hydroxylated (-111) surface of monoclinic ZrO2 with 4.5 bridging OH groups per nm², N atom (in C4H13HfN2O; bonded to 2 C and Hf) of the adsorbed product of the step O-Hf(NMe2)3* + H2O → O-Hf(NMe2)2(OH)* + HNMe2 (earlier: Hf(NMe2)4 binds at O-H and loses NMe2 as HNMe2), adsorbate coverage of 0.75 per nm² | r2SCAN ΔSCF on r2SCAN+rVV10 geometries (remark: not checked against measurements; the product may have lower forms) | shift of the nitrogen 1s binding energy from that of nitrogen bonded to 2 C and one Hf in tetrakis(dimethylamino)hafnium vapour: -0.59 eV | initial-state contribution to ΔCEBE(N 1s) w.r.t. N bonded to 2 C and Hf in an isolated Hf(NMe2)4 molecule: 0.22 eV | final-state (FS) term of the N 1s CLS vs. N coordinated by 2 C and Hf in a free TDMAH molecule: -0.81 eV
pristine TiN (100) facet, N atom (bonded to H and 2 C, and to Ti of the surface) of intact adsorbed HNEtMe, adsorbate coverage of 0.86 per nm² | PBEsol ΔSCF on r2SCAN+rVV10 geometries (remark: not checked against measurements; the hole is probably overscreened in this small cell) | core-level N 1s binding-energy shift (relative to N bonded to H and 2 C in gaseous HNEtMe, after adding the adsorbate-free surface's work function): -0.92 eV
(0001)-oriented 4H-SiC with a single OH attached to every outermost silicon atom, N atom (in C6H18N3Ti; bonded to 2 C and Ti; one of 3 alike) of the adsorbed product of the step O-H* + Ti(NMe2)4 → O-Ti(NMe2)3* + HNMe2, adsorbate coverage of 1.02 per nm² | PBEsol ΔSCF on r2SCAN+rVV10 geometries (remark: not checked against measurements; an idealized termination; the product may have lower forms) | N 1s binding energy minus that of N bonded to 2 C and Ti in gas-phase Ti(NMe2)4: -0.05 eV
Si3N4/GaN system (polar GaN orientations), N atom (bonded to 3 Si at 1.68 to 1.81 Å; 2.8 Å from the defect's centre; 5.1 Å into the amorphous Si3N4 from the interface at the Ga face (0001) of GaN) at an N dangling bond (backed by two Si) (charge -1; 3.2 Å into the amorphous Si3N4 from the interface at the Ga face (0001) of GaN) in a stack | HSE06 ΔSCF (remark: atoms' shifts narrowly missed their lab check; one small model of the interface; the defect has rebonded away from its first site) | N 1s chemical shift relative to the same atom in the absence of the defect: -0.30 eV